crystal; space group; case; functional; remark; result
Ti3In3Al2; -; (10-10)-cut slab, about 13 Å thick (on the ordered crystal's own axes); SOGGA; -; workfunction 3.9 eV
RhIn2; I4/mcm, no. 140; -; PBEsol; -; "DOS within ~0.2 eV of EF 0.491 states/eV per atom; G_VRH 40.53 GPa; Hill Young's modulus EH 106.5 GPa; C11 136.4 GPa; C12 98.37 GPa; C13 57.81 GPa"
NbV2C; Cmcm; -; PBEsol; -; frequency of the lowest Γ-point optical mode (negative values denote imaginary frequencies) 176.6 cm-1
ordered Zr0.5Ti0.5I2; -; 2D sheet; PBEsol; -; "theoretical widest gap in the density of states around EF 0.292 eV; theoretical energy of the lowest unoccupied state relative to the highest occupied state 0.292 eV"
L12 Fe3Ge; -; nickel dopant on an iron site (Ni_Fe), 1 in 24; r2SCAN+rVV10; doubtful: it includes the strain energy of another functional's geometry; substitution energy E_sub 0.1 eV
WCuAl (0001) surface; P3_112, no. 151; 8.5 Å film; PBEsol; -; workfunction 4.6 eV
LaScCu4 (10-10) surface; P6/mmm, no. 191; 3.7 Å film; rev-vdW-DF2; -; theoretical VBM–CBM gap 0.0 eV
ordered WGe0.5Si1.5; P2_1/m, no. 11; aluminum dopant on a germanium site (Al_Ge), 1 in 4; HSE06; -; DOS within ~0.4 eV of EF 0.177 states/eV per atom